First-principles data

Ba2NpN3 (space group Cmme) by r2SCAN -> energy of formation -1.12 eV per atom